Simulation summary

According to DFT (PBEsol), a Ta-on-Zr substitution in tetragonal Zr4NbGa3 in I4/mcm (doped with 4.17% tantalum) has a density of states N(E) averaged over approximately E_F ± 0.4 eV of 0.940 states/eV per atom.
At the N12 level, tetragonal Cu4As in I4/m (remark: without LO-TO splitting) shows a highest-frequency Γ mode without LO–TO splitting of 195 cm^-1.